Simulation summary

| Crystal | Symmetry | System | Functional | Remark | Result |
|---|---|---|---|---|---|
| GeSi3 | Cmcm, no. 63 | Ge(i)×, +2.4% biaxial strain in the (010) plane, 32-atom supercell | LDA | - | calculated E_LUMO − E_HOMO 0.000 eV |
| BiInTe2 | R3m, no. 160 | (11-20)-oriented surface, film 8.8 angstroms in thickness | SevenNet-0 (machine-learned potential) | - | surface energy σ 0.2 J m⁻² |
| In3Ru | - | (100)-oriented slab, thickness ≈ 7 Å | HSEsol+SOC | doubtful: this k-mesh is coarse for a metal | work function Φ 4.1 eV |
| AlAg3La | I4mm, no. 107 | - | PET-OMAD-S (machine-learned potential) | doubtful: it relaxed to a cell whose proportions differ from the given one's by over 8% | elastic stiffness c11 71.93 GPa; elastic stiffness c12 75.84 GPa; elastic stiffness c13 71.75 GPa; elastic stiffness c33 106.5 GPa; elastic stiffness c44 25.11 GPa |
| Al5Ni4Ti | P4/mmm, no. 123 | Co(Ni) (site 2 of 2), 1/16 substitution | r²SCAN | - | a-axis length 2.848 Å; cell length c 15.49 Å; average bond length at the dopant site (8 nearest neighbors) 2.465 Å; ΔV_atom/V_atom -0.156 % |
| LaMnGe | P4/nmm | - | HSE06 | doubtful: the result may owe much to the strain of another method's geometry | N(E) within ~0.4 eV of EF 0.452 states/eV per atom; electron spin polarization in an energy window around EF -43.29 % |
| Au8Sc3Hf3 | Amm2, no. 38 | - | r²SCAN+SOC | - | N(E) within ~0.4 eV of EF 0.661 states/eV per atom |
| Pt2Ni5Ga2 | C2/m | - | GGA-PBEsol | - | average volume per atom 12 A^3/atom |